Computed values

r²SCAN+D3(BJ) run on C6H12O2 (P-1) (remark: doubtful: the cell isn't fully relaxed) finished: calculated energy gap = 5.79 eV